DFT results

RPA@r2SCAN predicts that ordered InAs0.5P0.5 [No. 123] has an energy of mixing from InP and InAs in the Fm-3m structure of 24.97 meV/atom.